Calculated properties

r2SCAN gives Mn2Cu2GeS5 in C2 a maximum on-site magnetic moment of 4.03 μB, a magnetic polarization J of 0.00 T and an energy change from FM to the most stable non-FM ordering of -102 meV per magnetic atom. r2SCAN gives Fe3Mo2Ta2 in P6/mmm a calculated density of 11.94 g/cm^3, a cohesive energy of 5.91 eV/atom and a DOS(E_F) of 0.704 per eV per atom. r2SCAN+D4 predicts that Te2O3F2 in P-1 has a calculated density of 5.61 g/cm^3 and a decomposition energy (negative if stable) of -18 meV atom⁻¹. r2SCAN gives AuAgCs2 in Fm-3m an atomic volume of 41.1 Å³/atom.